* antifluorite Li2O(111) surface, thickness t = 8.0 Å: MACE-MPA-0 (machine-learned potential) surface energy 0.4 J/m²
* BiIn2Ag3O6(010) surface (C2/m), thickness t = 15.3 Å: vdW-DF-cx (remark: doubtful: it includes the strain energy of another functional's geometry) surface energy 1.1 J/m²
* AlNiY(10-10) surface (P-62m), thickness t = 12.1 Å: DFT-PBE surface energy 1.5 J/m²
* rock-salt CaSe(110) surface, thickness t = 8.4 Å: DFT (LDA) (remark: doubtful: it includes the strain energy of another functional's geometry) surface energy 1.0 J/m²
* rock-salt NbC(001) surface (Fm-3m), thickness t = 6.7 Å: DFT-PBE surface energy 1.5 J/m² [experiment: NbC (Fm-3m): mean surface energy 2.35 J/m²]
* HfO2(100) surface (Pca21), thickness t = 10.4 Å: DFT (LDA) (remark: doubtful: it includes the strain energy of another functional's geometry) surface energy 2.0 J/m²
* ZnCdTe2(11-20) surface (R3m), thickness t = 9.0 Å: PET-OMat-S (machine-learned potential) surface energy 0.2 J/m²
* Li3Ga2 (R-3m), (0001) surface, 13.8 Å film: PET-OMAD-S (machine-learned potential) surface energy 1.8 J/m²
* PdTe2 (P-3m1), (10-10) surface, 17.5 Å film: SevenNet-0 (machine-learned potential) surface energy 0.2 J/m²
* In2O3 (C2/m), (100) surface, 11.6 Å film: PW91 (remark: doubtful: it includes the strain energy of another functional's geometry) surface energy 0.7 J/m²
* Na3PSe4(100) surface (P-421c), thickness t = 11.1 Å: DFT-PBEsol (remark: doubtful: it includes the strain energy of another functional's geometry) surface energy 0.3 J/m²
* CsCNS(100) surface (Pnma), thickness t = 4.1 Å: PET-OMAD-S (machine-learned potential) surface energy 0.1 J/m²